First-principles data

rhombohedral AlSb(BO₃)₂ [R3̄, #148] | r2SCAN, calibrated | ¹²¹Sb Mössbauer isomer shift: -12.50 mm/s